Calculated properties

Within HSE, Zr₄Ta₃TiGe₄ (No. 121) is found to have a formation energy per atom of -0.8 eV per atom.
Within HSE, CaFe₂As₂ (No. 164) (remark: not the ground state; doubtful) is found to have a formation energy per atom of -0.6 eV per atom.